Calculated properties

According to SevenNet-l3i5 (machine-learned potential), B2 ScAg in Pm-3m has a G_Hill of 19.21 GPa, a Young's modulus (Voigt–Reuss–Hill average) of 52.77 GPa, a single-crystal elastic constant C11 of 83.94 GPa, a single-crystal elastic constant C12 of 62.32 GPa, a single-crystal elastic constant C44 of 28.21 GPa and a polycrystalline Poisson's ratio ν (Hill average) of 0.373.
At the PET-OMAD-S (machine-learned potential) level, the scandium gallium nitride ScGaN2 in R-3m shows a G_Hill of 97.45 GPa, a Young's modulus (Voigt–Reuss–Hill average) of 254.6 GPa, a single-crystal elastic constant C11 of 424.5 GPa, a single-crystal elastic constant C12 of 143.2 GPa, a single-crystal elastic constant C13 of 106.8 GPa and a single-crystal elastic constant C33 of 412.9 GPa.
At the PET-OMAD-S (machine-learned potential) level, Cd2STe in P3m1 shows a G_Hill of 11.96 GPa, a Young's modulus (Voigt–Reuss–Hill average) of 33.10 GPa, a single-crystal elastic constant C11 of 65.65 GPa, a single-crystal elastic constant C12 of 39.42 GPa, a single-crystal elastic constant C13 of 34.32 GPa and a single-crystal elastic constant C33 of 79.65 GPa.
At the PET-MAD-S 1.6 (machine-learned potential) level, WTiSi2 in Pmm2 shows a G_Hill of 69.90 GPa, a Young's modulus (Voigt–Reuss–Hill average) of 185.4 GPa, a polycrystalline Poisson's ratio ν (Hill average) of 0.327, a longitudinal acoustic velocity (polycrystalline average) of 5.738 km s⁻¹, a polycrystalline shear wave velocity of 2.911 km s⁻¹ and a Debye characteristic temperature from elastic data of 398.5 K.
In the lab, S (Fddd) shows a Young's modulus of 19.4 GPa. In the lab, S (orthorhombic, Fddd) shows a shear modulus of 5.3 GPa (single crystal, 298 K, isotropic average). At the PBEsol+D3 level, S in P3121 shows a G_Hill of 13.45 GPa, a Young's modulus (Voigt–Reuss–Hill average) of 33.66 GPa, a single-crystal elastic constant C11 of 22.33 GPa, a single-crystal elastic constant C12 of 7.41 GPa and a single-crystal elastic constant C13 of 22.07 GPa.
At the MACE-MPA-0+D3(BJ) (machine-learned potential) level, Bi3Sb5 in R3m shows a G_Hill of 11.10 GPa, a Young's modulus (Voigt–Reuss–Hill average) of 29.67 GPa, a single-crystal elastic constant C11 of 62.81 GPa, a single-crystal elastic constant C12 of 23.51 GPa, a single-crystal elastic constant C13 of 23.36 GPa and a single-crystal elastic constant C33 of 28.70 GPa.
According to MACE-MPA-0 (machine-learned potential), PtCo3Si4 in R3 has a G_Hill of 78.93 GPa, a Young's modulus (Voigt–Reuss–Hill average) of 212.4 GPa, a single-crystal elastic constant C11 of 337.9 GPa, a single-crystal elastic constant C12 of 174.8 GPa, a single-crystal elastic constant C13 of 166.8 GPa and a single-crystal elastic constant C33 of 368.6 GPa.
At the SevenNet-l3i5 (machine-learned potential) level, the molybdenum cobalt nickel silicide MoCo2NiSi8 in R3m shows a G_Hill of 30.51 GPa, a Young's modulus (Voigt–Reuss–Hill average) of 86.25 GPa, a single-crystal elastic constant C11 of 195.5 GPa, a single-crystal elastic constant C12 of 153.9 GPa, a single-crystal elastic constant C13 of 140.2 GPa and a single-crystal elastic constant C33 of 239.2 GPa.